rev-vdW-DF2 run on an antiparallel bilayer of H-WTe2 in AbA CbC stacking, sites lettered from the bottom, anions in capitals (remark: not checked against measurements; sensitive to the choice of valence shells) finished: energy relative to AbA BaB stacking = 48.93 meV per unit cell, interlayer spacing between the facing atomic planes = 3.641 Å